Computed values

Cu on the Rh site in rhodium aluminide (Pm-3m) was studied in DFT-PBEsol (remark: not checked against measurements), where its formation energy above that of the most favorable Cu site, at the Rh-rich extreme where the formation energy of a native defect falls to zero equals 2.76 eV, its formation energy above that of the most favorable Cu site, at the Al-rich extreme where the formation energy of a native defect falls to zero equals 0.00 eV and its formation energy relative to the most stable Cu site, at the midpoint of the chemical potential range equals 0.92 eV.

Within CCSD(T)//ωB97X-D3(BJ), the gas-phase dissociative ionization e⁻ + AlCl(OiPr) → Al(OiPr) + Cl⁺ + 2 e⁻ (remark: not checked against measurements) is found to have a thermodynamic threshold energy at 0 K of 15.83 eV.

(2,4-dimethylpentadienyl)(ethylcyclopentadienyl)ruthenium adsorbed on amorphous SiO2 with 4.1 OH per nm² (1.45 nm² cell) was studied in transition-state theory on r2SCAN+rVV10 (remark: not checked against measurements; one patch of a glass that a learned potential made; the slab has a lower form), where its Arrhenius activation energy for molecular desorption (250 °C) equals 1.11 eV, its log10 of the prefactor of molecular desorption in s⁻¹ at 250 °C equals 18.2, its log10 of the first-order rate constant for molecular desorption in s⁻¹ at 150 °C equals 5.0, its log10 of the first-order rate constant for molecular desorption in s⁻¹ at 250 °C equals 7.5, its log10 of the first-order rate constant for molecular desorption in s⁻¹ at 350 °C equals 9.2 and its log10 of the first-order rate constant for molecular desorption in s⁻¹ at 450 °C equals 10.4.

Within ωB97X-D3(BJ), gaseous WCl2(OH)⁺ (triplet, cation of: dichloro(hydroxo)tungsten) (remark: a ground state's spin is unsure) is found to have a net atomic charge of tungsten in the Hirshfeld scheme of 0.83 e, a Hirshfeld charge on each Cl atom of 0.04 e, a net Hirshfeld charge of the hydroxide ligand of 0.09 e, a Hirshfeld spin population on the W atom of 1.79, a Hirshfeld spin population per Cl atom of 0.10 and a Hirshfeld ρ_s(OH ligand) of -0.01.

A complex of O at an interstitial site and a C substitutional in diamond-cubic germanium (lowest-energy configuration for each charge state) was studied in DFT-HSE06, where its relaxation volume of the defect with charge 0 equals -15.2 Å3, its (dE_f/dε_∥)_min over orientations, (001) biaxial strain, tension positive, q = 0 equals 71 meV/%, its maximum dE_f/dε over defect orientations for biaxial tensile strain in the (001) plane, charge state 0 equals 98 meV/%, its minimum ∂E_form/∂ε over orientations, uniaxial tension along [110] with lateral relaxation, charge state 0 equals -5 meV/% and its rate of change of the formation energy with uniaxial-stress tensile strain along [110], q = 0, highest value over orientations equals 84 meV/%.

interstitial Ga in amorphous Ta4N5 (inserted into the largest voids, then relaxed, average over sites) was studied in DFT-r2SCAN (remark: this method missed its lab check; a learned potential made the glass; the glass settled further at some sites; some hops end in hardly any well; other atoms move most in some hops; some hops don't start from their lowest state; single hops understate the barrier to diffusion), where its minimum single-hop barrier equals 1.13 eV and its solution energy at the saddle point of the lowest-barrier hop, relative to bulk Ga equals 2.40 eV.

Within a mean-field microkinetic model on RPBE//rev-vdW-DF2 (worse than guessing on published processes), the Rh(hfac)(CO)2/H2O thermal ALD process for Rh on Rh(111) (doses: 10 Pa for 2 s then 100 Pa for 10 s, with 5 s purges, hfac: hexafluoroacetylacetonate) (remark: this model missed its lab check; the model has no sink for the precursor's carbon, so any that stays limits growth; no growth of Rh, with solid C favoured; that may be false, as this functional puts deposition too far uphill; not yet steady) is found to have a net Rh gain per ALD cycle at a substrate temperature of 200 °C of 0.00 atoms/nm².

the elementary step SiClI2* + * → SiI2* + Cl* on NbSi2(10-12) with Si termination was studied in harmonic transition-state theory on rev-vdW-DF2 (remark: this method missed its lab check on barriers; the surface itself rearranges), where its log10(k_rev/s⁻¹) at 300 °C, per site at unit coverages equals 6.3.

An O vacancy (charge +1; the missing O was bonded to 2 Ga and 2 Zn; nearest metals Ga at 1.9 Å, Zn at 2.4 Å, Zn at 2.4 Å, Ga at 2.7 Å and Ga at 3.5 Å) in amorphous 1:3:6 indium-gallium-zinc oxide was studied in DFT-r2SCAN (remark: not checked against measurements; a learned potential made the glass; this form is never the stable one in HSE06), where its rms width of the whole ESR spectrum from In, Ga and H hyperfine coupling equals 99.6 mT, its second-moment width √M_2 of the full In, Ga and H ESR hyperfine envelope omitting the nucleus with the largest share of M_2 equals 3.0 mT and its spin participation ratio (as a fraction of a cell of about 150 atoms) equals 0.034.

gaseous RhH(PF3)4⁻ (doublet, anion of: hydridotetrakis(trifluorophosphine)rhodium) was studied in ωB97X-D3(BJ), where its ∠(P–Rh–P)_max equals 121 °.

Within transition-state theory on optB88-vdW//r2SCAN+rVV10, the reaction MoO2Cl2 → MoOCl2* + O* at a full inhibitor layer of acetylacetone (enol) (bound by Hacac → C5H7O2* + ½ H2; 3.3 per nm²) on clean Mo(110) (supercell area 1.54 nm², p_gas = 10 Pa) (remark: not checked against measurements; from a constrained structure, not a true saddle; the adsorbed precursor is ionized, so this holds only at about one per cell; the inhibitors move aside, over an unknown barrier; the product can fall back, so it assumes a further step that takes 1 s; the top may be a constrained point on the way into the layer; with estimated vibrations) is found to have a log10 of the site-normalised net rate (s⁻¹) at 250 °C, parallel reactions not considered of -1.6, a log10 of the site-normalised net rate (s⁻¹) at 400 °C, parallel reactions not considered of -2.4 and a log10 of the site-normalised net rate (s⁻¹) at 550 °C, parallel reactions not considered of -4.5.

Within RPBE//rev-vdW-DF2, the reaction SiHOH* → OH* + SiH* on Si-terminated tetragonal MoSi2(112) is found to have an activation energy from the adsorbed reactant of 0.40 eV.

Within LC-ωPBE-D3(BJ)/SMD//B3LYP-D4, F⁻-induced scission of the Si-Br bond of the halogen-etched Si model cluster Si(SiH3)3-Br in water (associative attack at 1 molar etchant, with 3 more water molecules included explicitly) (remark: this method missed its lab check; no saddle was found, so a constrained structure stands in for it) is found to have a G_rel(TS2) at 25 °C (Si–Br bond rupture, isolated reactants = 0) of 18.7 kJ/mol.

Within rev-vdW-DF2, NH3 on CsCl-type RuSi(110) terminated by both Ru and Si (remark: this method missed its lab check) is found to have an E_ad (negative = bound) of -0.99 eV.

A Zn atom (bonded to 4 O at 1.92 to 2.12 Å) in a-InGaZnO4 (sample 5, generated by quenching, no defect introduced) was studied in r2SCAN with semicore states (remark: such values missed their lab check; a learned potential made the glass), where its ⁶⁷Zn NQCC (C_Q) equals 24.0 MHz.

dissociative electron ionisation of isolated Mo(CO)(PH3) (products: Mo(CO), PH3⁺, 2 e⁻) was studied in B2GP-PLYP-D3(BJ)//ωB97X-D3(BJ) (remark: not checked against measurements; a ground state's spin is unsure; the neutral has a lower form), where its thermodynamic threshold energy at 0 K equals 11.20 eV.

an isolated neutral Xe–Pt atom pair (lowest-energy electronic solution found, vs. two non-interacting atoms) was studied in scalar-relativistic r2SCAN (remark: not checked against measurements), where its V(r = 0.9 Å) equals 544.4 eV, its V(r = 1 Å) equals 344.2 eV and its V(r = 1.1 Å) equals 218.4 eV.

Within LAK with a full core hole on r2SCAN geometries, an O atom (neighbours Zn at 1.87 Å (which has 4 O), Zn at 1.89 Å (4 O), Zn at 1.89 Å (5 O); 1.98 Å from the defect) at an O vacancy (charge +2; the missing O was bonded to 1 Ga and 3 Zn; nearest metals Zn at 1.8 Å, Zn at 2.3 Å, Zn at 2.3 Å, Ga at 2.3 Å and Ga at 3.2 Å) in amorphous 1:1:4 indium-gallium-zinc oxide (remark: such values missed their lab check; a learned potential made the glass; includes a lasting rearrangement of the glass) is found to have an O K-edge XAS onset shift vs. the same atom in the defect-free structure of -0.16 eV and a defect-induced shift of the same atom's O K-edge absorption centroid of -0.18 eV.

Antisite Pd on the Si sublattice in palladium monosilicide (Pnma) was studied in RPBE + dilute-defect thermodynamics (remark: not checked against measurements), where its effective formation energy at 300 °C in the stoichiometric crystal equals 1.60 eV, its effective formation energy at 300 °C with 0.2 at.% excess Pd equals 0.11 eV and its effective formation energy at 300 °C with 0.2 at.% excess Si equals 2.86 eV.

Ca on the Hf site in monoclinic hafnia (P2_1/c) (net charge -2 e) was studied in DFT-r2SCAN, where its Ca–O distance (4th nearest O atom) equals 2.32 Å, its bond-stretching force constant k between Ca and its 4th closest O atom equals 2.5 eV/Å², its calcium–oxygen separation for the 5th to 6th closest neighbouring oxygen atoms equals 2.35 Å, its k_stretch(Ca–O) for the 5th–6th nearest O equals 2.1 eV/Å², its Ca–O distance (7th nearest O atom) equals 2.39 Å and its bond-stretching force constant k between Ca and its 7th closest O atom equals 1.4 eV/Å².

Within HSE06-D3(BJ)//r2SCAN+rVV10, the etch step (*C)3SiH + HF(g) + H2O(g) → (*C)3SiF + H2(g) + H2O(g) (HF replacing H, with H2O as the proton's relay) on 4H-SiC(0001), with one H on each top Si atom (0.98 nm² cell) (remark: on the hexagonally stacked one of this polytype's two terraces) is found to have a theoretical electronic gap of the starting thin slab model, counting surface states of 3.44 eV, a position of the slab's highest filled level prior to reaction, with the vacuum level set to zero of -6.51 eV, a LUMO level of the slab before the etch step (E_vac = 0) of -3.07 eV, a theoretical thin-slab band gap including surface states at the transition state of 3.40 eV, a theoretical thin-slab band gap including surface states after the reaction step and removal of any gaseous product of 3.42 eV and a slab HOMO energy vs. vacuum after reaction, with any gas-phase product removed of -6.71 eV.

Within ωB97M-V//ωB97X-D3(BJ), the gas-phase dissociative ionization e⁻ + tBuCl → CH3CClCH3 + CH3⁺ + 2 e⁻ (parent molecule: tert-butyl chloride) is found to have a thermodynamic threshold energy at 0 K of 13.42 eV.

Within DFT-r2SCAN, an O atom (bonded to 3 In and 1 Zn; 3.11 Å from the defect) at an O vacancy (charge +2; the missing O was bonded to 4 In; nearest metals In at 2.1 Å, In at 2.2 Å, In at 2.4 Å, In at 2.8 Å and In at 3.6 Å) in amorphous indium-zinc oxide (5:1 In:Zn) (remark: not checked against measurements; a learned potential made the glass; without the cell's charged background, about 0.2 eV higher per unit of positive charge; with the core hole its sign may differ) is found to have an O 1s binding energy shift in the initial-state approximation, relative to the O mean in the pristine film of 0.17 eV and a change in the atom's initial-state O 1s binding energy on introducing the defect of 0.00 eV.

the gas-phase reaction HfI4 → HfI3 + I was studied in CCSD(T)//PBE0-D3(BJ) (remark: not checked against measurements), where its reaction enthalpy Δ_rH at T = 298 K equals 358.4 kJ/mol.